DFT results

## Ba3Sr3Bi2SbCl3 [Cm]
HSE06 results
remark: doubtful
electron effective mass: 0.26 m_e

## Lu5Sc3C6 [P1]
PBEsol results
remark: doubtful
electron effective mass: 0.11 m_e

## Rb2AgRhCl6 [P-3m1]
r2SCAN results
electron effective mass: 1.41 m_e

## NaRhS2 [P-3m1]
PBEsol results
electron effective mass: 0.36 m_e

## ordered Ge0.5Sn0.5Se0.75Te0.25 [Amm2]
r2SCAN+rVV10 results
electron effective mass: 0.23 m_e

## CaMg3O12 [C2]
PBEsol results
electron effective mass: 1.53 m_e

## Ca3Ag2F8 [P2/m]
PBEsol results
electron effective mass: 0.96 m_e

## CuTeSeCl [P21/c], sheet, 1 layer
LDA results
electron effective mass: 1.66 m_e

## Sr2Sc4SO7 [C2/m]
r2SCAN results
electron effective mass: 0.83 m_e

## MgPbSe2 [R3m]
mBEEF results
electron effective mass: 0.39 m_e

## HfSSe [C2/m], 2D form, 1L
LDA results
electron effective mass: 0.33 m_e

## MgPb2SnSe2S2 [P2_1/m]
AM05 results
electron effective mass: 0.24 m_e

## ordered Mg0.75Zn0.25WO4 [C2]
r2SCAN results
electron effective mass: 2.07 m_e

## Zn5CdS2SeTe3 [Cm]
r2SCAN results
electron effective mass: 0.14 m_e

## HfZrTiPtS8 [P2/m]
GFN1-xTB (tight binding) results
remark: doubtful
electron effective mass: 3.51 m_e

## NiSe6F2 [C2/m]
rev-vdW-DF2 results
electron effective mass: 1.04 m_e

## Al6PAs2Sb3 [Cm]
r2SCAN results
electron effective mass: 0.34 m_e

## Rb2SrCr2O8 [R-3m]
HSE06 results
electron effective mass: 2.58 m_e

## CdAlSbSe [R3m]
mBEEF results
electron effective mass: 0.13 m_e

## NbSeSI2 [P-1]
rVV10 results
remark: doubtful
electron effective mass: 1.19 m_e

## SrPbSe2 [P4/mmm]
BLYP results
electron effective mass: 0.16 m_e

## SrPb2Te2Se [C2/m]
HISS results
electron effective mass: 0.21 m_e

## Na2In2AsP [P-1]
r2SCAN results
remark: doubtful
electron effective mass: 0.15 m_e

## BaBiS2F [P4/nmm]
r2SCAN+SOC results
electron effective mass: 0.18 m_e

## Y2NiZnO6 [R-3]
r2SCAN results
electron effective mass: 2.28 m_e

## ordered Si0.5Ge0.5C2N4 [P-43m]
MS0 results
electron effective mass: 0.95 m_e

## ScTeI [Pmmn], 2D form, 1L
rVV10 results
remark: doubtful
electron effective mass: 0.53 m_e

## AuGaTe2 [Ibam], 2D form, 2-layer slab
SCAN results
electron effective mass: 0.15 m_e

## ordered BaSe0.25Te0.75 [Cmmm]
LDA results
remark: doubtful
electron effective mass: 0.38 m_e

## TlInZrBr6 [R3]
rev-vdW-DF2 results
electron effective mass: 1.60 m_e

## ordered W0.2Mo0.8Se2 [Cm], 2D form, 1L
HSEsol results
electron effective mass: 0.42 m_e

## TiSiC2 [Pmc21]
OFR2 results
electron effective mass: 1.01 m_e